Simulation summary

formula & symmetry & system & functional & remark & result \\
\hline
Al₂Au & Fm3̄m, cubic & gallium-on-gold substitution (GaAu), rich limits from the elemental reference phases or the onset of spontaneous vacancy formation, neglecting secondary compound phases & optB86b-vdW on r²SCAN geometries & not checked against measurements & solution energy (Au-rich, Ga from bulk Ga) 1.41 eV; solution energy (Al-rich, Ga from bulk Ga) 0.09 eV \\
ligand-exchange pathway from SnCl₄ + BBr₃ to SnBrCl₃ + BBr₂Cl in the gas phase & - & - & transition-state theory with Eckart tunneling on PBE0-D3(BJ)//ωB97X-D3(BJ) & not checked against measurements; part of the path wasn't followed, so the barrier may be higher & log10 of the rate constant in cm³ molecule⁻¹ s⁻¹ (100 °C, high-pressure limit) -20.6; log10 of the rate constant in cm³ molecule⁻¹ s⁻¹ (200 °C, high-pressure limit) -19.4; log10 of the rate constant in cm³ molecule⁻¹ s⁻¹ (300 °C, high-pressure limit) -18.6; log10 of the rate constant in cm³ molecule⁻¹ s⁻¹ (400 °C, high-pressure limit) -18.0 \\